Relaxed structures from a DFT study of La on Al's site next to Y on Al's site in Al2O3 (R-3c)

They can include metastable forms, forms that only their symmetry keeps from distorting, and reference structures, such as a clean host or a free molecule. Many lattices were held, and may come from another functional. Learned potentials proposed many of the starting structures, and made any amorphous part.

A supercell with the defect (74 Al, 1 La, 114 O and 1 Y atoms, charge +1, net moment 1 μB), relaxed in HSE06:
190
Lattice="4.7596 10.9917 -4.3321 7.1393 -9.6178 -4.3321 -11.8989 -1.374 -4.3321" pbc="T T T"
Al 0.009 0.006 -11.081
Al -0.004 -2.758 -10.599
Al -2.334 1.432 -10.637
Al 2.389 1.372 -10.574
O -3.11 -2.875 -9.76
O 1.645 -2.861 -9.754
O -0.723 -1.267 -9.76
O 4.03 -1.26 -9.759
O -3.193 -0.035 -9.848
O 1.451 -0.004 -9.755
O 6.225 -0.017 -9.783
O -0.724 1.269 -9.753
O 4.044 1.258 -9.752
O 1.642 2.853 -9.754
O -3.123 -5.38 -9.722
O -0.922 -4.128 -9.747
O -3.011 2.932 -9.749
O -0.886 4.144 -9.727
O -3.095 5.41 -9.749
Al -4.766 -5.505 -8.892
Al 0.005 -5.493 -8.9
Al -2.299 -1.486 -8.879
Al 2.378 -1.379 -8.912
Al 7.138 -1.371 -8.912
Al 0.015 2.749 -8.901
Al -4.597 2.906 -8.854
Al -2.386 6.892 -8.897
Al 4.765 2.744 -8.835
Al -4.761 -8.241 -8.42
Al -2.372 -4.166 -8.408
Al 2.386 -4.127 -8.421
Al -0.008 -0.01 -8.438
Al 4.763 -0.007 -8.44
Al 9.534 -0.001 -8.444
Al 2.388 4.105 -8.418
Al -2.308 4.175 -8.414
Al -4.754 8.261 -8.417
Y -4.728 -0.029 -7.861
O -6.78 -0.069 -7.664
O 5.586 1.441 -7.656
O -6.241 2.688 -7.723
O -3.841 -9.615 -7.587
O -1.663 -8.357 -7.577
O -6.4 -8.336 -7.588
O -4.027 -6.779 -7.575
O 0.736 -6.784 -7.618
O -6.21 -5.497 -7.572
O -1.446 -5.526 -7.581
O 3.302 -5.496 -7.583
O -4.025 -4.297 -7.562
O 0.746 -4.269 -7.589
O 5.475 -4.226 -7.571
O -1.556 -2.708 -7.596
O -6.422 -2.64 -7.595
O 3.093 -2.649 -7.588
O 7.85 -2.629 -7.568
O -3.657 -1.72 -7.563
O 0.907 -1.393 -7.601
O 5.669 -1.383 -7.585
O 10.444 -1.36 -7.577
O -1.684 -0.13 -7.599
O 3.087 -0.144 -7.611
O 7.895 -0.147 -7.599
O 0.695 1.475 -7.591
O 10.263 1.492 -7.6
O 3.244 2.696 -7.623
O 8.099 2.747 -7.623
O -1.404 2.795 -7.561
O 0.75 4.023 -7.56
O -4.009 4.136 -7.587
O 5.497 4.09 -7.639
O -6.41 5.623 -7.579
O -1.634 5.644 -7.569
O 3.096 5.628 -7.597
O -3.827 6.904 -7.572
O 0.921 6.863 -7.559
O -6.407 8.137 -7.584
O -1.64 8.16 -7.614
O -4.033 9.74 -7.579
O -3.83 1.802 -7.507
Al 2.324 1.326 -6.789
Al 7.219 1.313 -6.812
Al 4.743 5.559 -6.791
Al -2.379 -6.885 -6.723
Al 2.374 -6.869 -6.746
Al -7.128 -6.847 -6.738
Al -4.774 -2.865 -6.703
Al 0.039 -2.79 -6.743
Al 4.734 -2.755 -6.743
Al 9.501 -2.719 -6.726
Al -7.24 1.428 -6.701
Al -2.27 1.421 -6.699
Al 0.006 5.509 -6.718
Al -4.76 5.555 -6.734
Al -2.38 9.623 -6.743
Al 2.366 -9.611 -6.254
Al -7.252 -1.375 -6.264
Al 2.34 -1.38 -6.266
Al 7.105 -1.383 -6.252
Al 0.025 2.781 -6.251
Al -2.381 6.882 -6.252
Al 7.15 6.865 -6.269
Al -4.733 -5.527 -6.249
Al -0.004 -5.521 -6.248
Al 4.757 -5.503 -6.246
Al -2.355 -1.465 -6.235
Al -9.556 2.786 -6.245
Al -4.683 2.809 -6.208
Al 2.384 6.886 -6.244
La 4.848 2.724 -5.712
O -5.493 -1.409 -5.578
O -3.167 0.09 -5.531
O -5.654 1.346 -5.548
O 4.021 -9.729 -5.437
O 1.648 -8.126 -5.434
O 6.405 -8.126 -5.418
O -0.922 -6.887 -5.413
O 3.837 -6.876 -5.432
O -3.099 -5.621 -5.409
O 1.66 -5.605 -5.443
O 6.409 -5.606 -5.405
O -5.491 -4.012 -5.408
O -0.724 -4.032 -5.411
O 4.027 -4.041 -5.407
O -3.314 -2.789 -5.366
O 1.445 -2.762 -5.423
O 6.206 -2.755 -5.401
O -8.074 -2.748 -5.4
O 3.988 -1.577 -5.421
O -10.27 -1.49 -5.398
O -0.753 -1.518 -5.409
O -7.903 0.131 -5.4
O 1.501 0.054 -5.444
O 6.342 0.122 -5.445
O 3.589 1.011 -5.412
O -10.442 1.38 -5.429
O -0.932 1.387 -5.404
O -7.877 2.64 -5.43
O 1.658 2.634 -5.413
O 7.024 2.627 -5.381
O -5.496 4.231 -5.437
O -0.727 4.249 -5.398
O 3.815 4.579 -5.396
O -3.304 5.509 -5.406
O 1.405 5.548 -5.39
O 6.214 5.474 -5.432
O -0.751 6.776 -5.407
O 4.053 6.881 -5.435
O 1.646 8.368 -5.425
O 6.419 8.35 -5.41
O 3.824 9.649 -5.418
O -3.075 2.666 -5.342
Al 4.755 -8.245 -4.598
Al -2.371 -4.149 -4.556
Al 2.371 -4.131 -4.583
Al 4.685 -0.15 -4.573
Al -9.55 0.001 -4.557
Al -4.767 -0.004 -4.567
Al -0.067 -0.031 -4.569
Al 4.768 8.3 -4.577
Al -2.369 4.155 -4.545
Al 2.27 4.181 -4.535
Al 2.382 -6.863 -4.113
Al -4.734 -2.778 -4.062
Al -0.017 -2.754 -4.097
Al 4.743 -2.801 -4.096
Al 2.293 1.289 -4.093
Al -7.174 1.362 -4.07
Al -2.386 1.421 -4.063
Al -0.034 5.534 -4.079
Al 4.705 5.586 -4.1
O 0.931 -4.102 -3.261
O -1.664 -2.854 -3.255
O -4.044 -1.257 -3.286
O -6.218 0.001 -3.288
O -1.501 0.006 -3.276
O -4.044 1.259 -3.28
O 3.075 2.878 -3.326
O 3.116 -5.387 -3.249
O 3.101 -2.879 -3.245
O 0.678 -1.276 -3.232
O 3.2 -0.089 -3.217
O 0.686 1.256 -3.239
O -1.644 2.874 -3.224
O 0.89 4.147 -3.233
O 3.08 5.415 -3.195
Al -2.394 -1.373 -2.419
Al 2.32 -1.424 -2.392
Al -0.009 2.754 -2.391
Al -0.01 0.01 -1.922
